Calculated properties

LaWON2 in P21/c by HSE06 -> calculated band gap 0.0 eV
tetragonal In2LaSc2 in P4/mbm, No. 127 by r2SCAN -> calculated band gap 0.0 eV
orthorhombic Nb3Pd2Rh3 in Immm, No. 71 by r2SCAN -> calculated band gap 0.0 eV
monoclinic Co2Nb4PtSe12 in C2/m, No. 12 by r2SCAN+rVV10 -> calculated band gap 0.0 eV
ZrRh4Sn3 in I4/mmm by r2SCAN -> calculated band gap 0.0 eV
tetragonal CsO4RuTl in I-4, No. 82 by HSE06 -> calculated band gap 2.2 eV
FrLiAt2 in P4/nmm by r2SCAN+rVV10 -> calculated band gap 3.0 eV
triclinic C26H42N4 in P-1, No. 2 by HSE06 -> calculated band gap 3.9 eV
tetragonal CdSiTe4Tl2 in I-42m, No. 121 by HSE06 -> calculated band gap 1.1 eV
triclinic C17H15ClO in P-1, No. 2 by r2SCAN+rVV10 -> calculated band gap 2.2 eV
Rb3LiHg2F9 in P-3m1 by HSE06 -> calculated band gap 0.0 eV
trigonal GaInO6W in P-31c, No. 163 by r2SCAN -> calculated band gap 3.1 eV